Formula  Space group  Case  Functional  Remark  ΔE vs. R-3 order [meV/atom]
CuPbF6  #143  -  DFT-LDA  doubtful: it includes the strain energy of another functional's geometry  15.58
CdSnBr6  #147  -  r2SCAN meta-GGA  -  -0.178
CuMoF6  #147  -  CHGNet 0.3.0 (machine-learned potential)  -  91.14
CaBiF6  #143  -  DFT (PBEsol)  -  15.33
Sr6AgPt  #147  -  DFT-LDA  doubtful: it includes the strain energy of another functional's geometry  9.915
copper(I) hexafluoroantimonate  #164  -  SevenNet-0 (machine-learned potential)  -  89.05
AuNiF6  #143  -  MS0  doubtful: it includes the strain energy of another functional's geometry  0.110
cadmium hafnate  #146  R3 ordering, 88% unlike pairs  DFT (PBEsol)  -  23.01